When Cd4TeSeS2 (I-42m) is calculated with an optimally tuned hybrid with spin-orbit coupling, the calculated bandgap energy is 1.96 eV.
When HfSnO4 (Cmmm) is calculated with DFT-PBEsol, the incompressibility is 206 GPa.
When ErBiO4 (P2/c, no. 13) is calculated with DFT-r2SCAN, the incompressibility is 145 GPa.
When bismuth scandium oxide (R-3, no. 148) is calculated with DFT-HSE06, the calculated bandgap energy is 3.17 eV.
We ran DFT-PBEsol on a Ra8Hg4Sn3Bi(110) slab (Pm-3m, no. 221) and found that its γ_surf is 0.45 J m-2.
When K3Ni5O10 (Cm, no. 8) is calculated with r2SCAN+U, the E_f is -1.19 eV per atom.
We ran r2SCAN+rVV10 on BaMn2Te5 (P4/nmm, no. 129) and found that its incompressibility is 24 GPa.
We ran Meep, on PBEsol with the gap of HSE06 on CdZr4N6 (C2/m, no. 12) (gap: HSE06, wavelength: 248, period: 100, width: 30, height: 150) and found that its WGP extinction ratio at 248 nm is 44.9 dB and its wire-grid transmittance T at λ = 248 nm is 38 %.